Q: What does r2SCAN+rVV10 give for AgMg<sub>2</sub>GeTe<sub>4</sub> (No. 121)?
A: The daylight through a 10 nm film is 64 %, the width of hyperbolic range is 0.10 eV and the mean interband ε2 from 800 to 2500 nm is 1.9.

Task: estimate the r2SCAN+rVV10 result for AgSn4Se8 (R-3m).
Answer: daylight through a 10 nm film 54 %, width of hyperbolic range 0.00 eV and mean interband ε2 from 800 to 2500 nm 3.3

Task: estimate the r²SCAN result for SrCa4Pd (Immm).
Answer: daylight through a 10 nm film 64 %, width of hyperbolic range 0.00 eV and mean interband ε2 from 800 to 2500 nm 31

Q: What does r²SCAN give for Ca<sub>2</sub>Ag (No. 12)?
A: The daylight through a 10 nm film is 57 %, the width of hyperbolic range is 0.00 eV and the mean interband ε2 from 800 to 2500 nm is 33.